Computed values

Compound, Space group, Theory, Compression modulus [GPa]
monoclinic AlIn5Sb4As2, "Cm, no. 8", PET-OMAD-S (machine-learned potential), 45